DFT results

With r2SCAN meta-GGA, we obtain for YZn8 (space group I4/mmm) a real part of the dielectric constant at a wavelength of 633 nm of -24 and an ε2 at 633 nm of 27. Calculations on Fe2Pt3Ti (space group Pmmm) with r2SCAN meta-GGA yield a real part of the dielectric constant at a wavelength of 633 nm of 4.0 and an ε2 at 633 nm of 33. Calculations on Au2Pt4Si7 (space group C2/m) with r2SCAN meta-GGA yield a real part of the dielectric constant at a wavelength of 633 nm of 2.3 and an ε2 at 633 nm of 21. Calculations on SeTe3 (space group Cmmm) with r2SCAN+rVV10 yield a real part of the dielectric constant at a wavelength of 633 nm of -33 and an ε2 at 633 nm of 4.0.